Calculated properties

interstitial O near the a-SiO2/a-InGaZnO4 interface in structure model 2 (charge-dependent bonding (+1: 1 In + 1 O, -2: 3 In), 1.1 Å within a-SiO2 from interface 2) was studied in HSE06 hybrid DFT (remark: one site in one model; the glass itself may hold the carrier; includes a wider rearrangement of the stack; the defect moves or rebonds away from this site; this method missed its lab check), where its (0/-2) charge transition level above the a-InGaZnO4 VBM equals 1.67 eV, its CTL (0/-2) depth below the a-InGaZnO4 CBM equals 0.96 eV, its (0/-2) charge transition level above the a-SiO2 VBM equals 2.40 eV and its CTL (0/-2) depth below the a-SiO2 CBM equals 5.07 eV.